Computed values

| Formula | Space group | Functional | Mean energy for a set of vacant lattice sites [eV] |
|---|---|---|---|
| LaTaNi2Si2 | P6_3/mmc | r2SCAN meta-GGA | 2.04 |